DFT results

We ran r²SCAN on HSE06 geometries on Al-site Ni (Ni_Al) in AlN (charge +1, spin 1, about C3v symmetry, nucleus: Al with 4 N at 1.88 to 1.90 Å, 3.14 Å from the atom with the most spin, mean of 6 alike) (remark: may be spin-contaminated; the sign means little, as η is near 1) and found that its aluminum-27 nuclear quadrupole coupling eQV_zz/h is 2.30 MHz.

When the vacancy-vacancy pair (V_O–V_O) in θ-Al2O3 (#12) (charge -1, spin 1/2, on the O site with 3 Al at a mean 1.83 Å and the O site with 3 Al at a mean 1.79 Å, about C1 symmetry, nucleus: Al with 4 O at 1.89 to 2.07 Å, with the most spin) is calculated with r²SCAN on HSE06 geometries, the aluminum-27 nuclear quadrupole coupling eQV_zz/h is -9.14 MHz and the local spin population from Voronoi analysis is 0.214 electrons.